DFT results

IrO2 (No. 136), Ar trapped at a vacancy of O, Ar next to 3 Ir and 6 O by r²SCAN → lowest of the three local vibrational mode energies of Ar (host atoms fixed) 15 meV, energy quantum of the second-highest of the three localised argon vibrations with the host held fixed 40 meV, highest vibrational mode energy ħω of Ar (host atoms fixed) 54 meV
NTa (No. 189), Ar trapped at a vacancy of Ta, the lowest of the inequivalent Ta sites, Ar next to 3 N and 1 Ta by r²SCAN → lowest of the three local vibrational mode energies of Ar (host atoms fixed) 28 meV, energy quantum of the second-highest of the three localised argon vibrations with the host held fixed 38 meV, highest vibrational mode energy ħω of Ar (host atoms fixed) 38 meV
CTa (No. 225), Ar hopping between interstitial positions, at rest Ar takes a site of C and pushes that atom out, at the highest saddle for diffusion in three dimensions, Ar next to 4 C and 4 Ta by r²SCAN → lower vibrational energy ħω of Ar perpendicular to the migration path (host atoms fixed) 53 meV, ħω of Ar (stiffer of two modes perpendicular to the path, fixed host) 53 meV
Pd (Fm-3m), Ar migration by the interstitial mechanism, at rest Ar takes a site of Pd and pushes that atom out, at the highest saddle for diffusion in three dimensions, Ar next to 6 Pd, host Pd displaced off the lattice sites by r²SCAN (remark: run without spin, though r2SCAN would give the crystal moments) → lower vibrational energy ħω of Ar perpendicular to the migration path (host atoms fixed) 22 meV, ħω of Ar (stiffer of two modes perpendicular to the path, fixed host) 41 meV